- Hf₃Ta₂Se₈Te₂ (space group P3m1): r2SCAN+rVV10 average DOS within approximately ±0.4 eV of the Fermi level 0.345 states/eV per atom
- LiOH (space group P4/nmm): LDA static dielectric constant 9.6
- Ti₄Hf₂C₅ (space group R3̄m): PET-OMat-S (machine-learned potential) elastic stiffness coefficient c44 118.5 GPa
- Cu₃CSe (space group Pmmm): PBE formation energy from the elements 0.53 eV per atom